Computed values

| Compound | Space group | Case | Method | Remark | Result |
|---|---|---|---|---|---|
| clean NiAl(110) surface | - | ordered monolayer of the sulfonic acid C6H6O3S (R-SO3H → RSO3* + ½ H2, R = phenyl), 4.33 molecules per nm², 2 per cell | BEEF-vdW on rev-vdW-DF2 geometries | not checked against measurements | reaction energy per molecule (from the uncoated surface and the gas, negative if favourable) -1.45 eV; work function of the uncoated surface 4.89 eV |
| wurtzite GaN | No. 186 | Mn-S pair (Mn_{Ga}–S_{N}), net spin 3 μB at charge +2 and 4 μB at charge +1 | r2SCAN + one-dimensional multiphonon theory with HSE06 coupling | the pair isn't bound at some charges; from an extrapolated curve; other routes probably dominate; such values missed their lab check badly, and real capture can be far faster | direct multiphonon capture cross-section at 300 K (electron capture at charge +2) 1.3e-24 cm² |
| Nb1 Si2 | No. 180 | Pd in an interstitial position (Pdᵢ) | RPBE on r2SCAN geometries | not checked against measurements | solution energy (against bulk Pd) 2.60 eV |
| Ru1 Si1 | No. 221 | in shear on (110) along [1-11], other stresses relaxed | r2SCAN | - | true shear stress (at 1.4% shear strain) 1.79 GPa; true shear stress (at 3.5% shear strain) 4.68 GPa; true shear stress (at 7% shear strain) 9.69 GPa; true shear stress (at 10.5% shear strain) 14.1 GPa |
| amorphous In-Ga-Zn oxide (In:Ga:Zn = 1:2:1) | - | O atom (bonded to 2 Ga and 2 Zn; 3.23 Å from the defect) at an O vacancy holding one H (charge -1; as H on metal; the missing O was bonded to 2 Ga and 1 Zn; nearest metals Ga at 1.4 Å, Ga at 2.1 Å, Zn at 2.6 Å, Ga at 2.9 Å and Ga at 3.1 Å) | HSE06 on r2SCAN geometries | such values missed their lab check; a learned potential made the glass; it may ionize in a larger cell; metals trap two of the electrons, and in HSE06 such forms are almost never as stable as charge +1 | quadrupole coupling C_Q of ¹⁷O -3.12 MHz |
| Ru(0001) surface with a 1/4 ML p(2×2) oxygen adlayer in hcp hollow sites | - | N atom (in C4H11NSi; bonded to 2 C and Si, and to Ru of the surface) of reacted SiH3(NEt2) (split into C4H11NSi (on O and Ru) and 2 × H (on Ru)), coverage 0.99 per nm² | RPBE ΔSCF on r2SCAN+rVV10 geometries | its lab check passed, but had no case like this; other products may be lower | core-level N 1s binding energy (from the Fermi level, calibrated to one measured line) 398.59 eV |
| monoclinic ZrO₂ | No. 14 | C-Ti pair (C_{O}–Ti_{Zr}), charge -1, spin 1/2, on the O site with 4 Zr at a mean 2.21 Å, about C1 symmetry, nucleus: Ti with 6 O at 1.91 to 2.42 Å and 1 C at 1.99 Å, part of the defect, 1.99 Å from the atom with the most spin | DD-PBE0 on HSE06 geometries | this charge is never the stable one | net spin on the atom (in its Voronoi cell) -0.027 electrons |
| missing Ga atom near the Al₂O₃/Ga-terminated GaAs(001) interface | - | 9.0 Å into the GaAs from interface 2, the lower cation-terminated (001) face of GaAs against Al2O3, at a site bonded to 4 As | TASK | one site in one model; the same calculation in HSE06 missed its lab check | effective correlation energy U (charge -2) 0.31 eV |